Computed values

## Ag12 In1 Sn2 [No. 87]
r2SCAN results
density of states within about 0.4 eV of the Fermi energy: 0.258 states/eV per atom

## In5 P1 Sb4 [No. 65]
r2SCAN results
lattice parameter a: 5.759 Å
b-axis length: 23.70 Å
lattice parameter c: 4.048 Å
ρ_calc: 6.564 g cm⁻³
average nearest-neighbor distance: 2.973 Å
shortest Sb nearest-neighbour distance: 3.017 Å

## Mg2 Pb1 Te4 Zn1 [No. 25]
PET-OMat-S (machine-learned potential) results
lowest q = 0 optical phonon frequency ν_opt (minus sign if imaginary): 22.49 cm⁻¹

## Cu1 In1 Sn6 [No. 148], -3.6% strain along the [1-100] axis, no transverse cell relaxation
LDA results
density of states within about 0.2 eV of the Fermi energy: 0.461 states/eV per atom
stress along the uniaxial loading direction (positive for tension): -3.579 GPa